Calculated properties

β-Si3N4 [P63/m], As on N's site, charge +1, spin 1/2, on the N site with 3 Si at a mean 1.73 Å, about C3h symmetry, nucleus: Si with 3 N at 1.70 to 1.71 Å and 1 As at 2.18 Å, 2.18 Å from the atom with the most spin, mean of 3 alike
functional: hybrid DFT (HSE06)
remark: this charge is never the stable one
N↑ − N↓ in the atom's Voronoi cell: 0.012 electrons
s-orbital spin population in the atom's PAW sphere: -0.002 electrons
p-orbital spin population in the atom's PAW sphere: -0.005 electrons
d-projected spin magnetization within the atom's PAW sphere: 0.005 electrons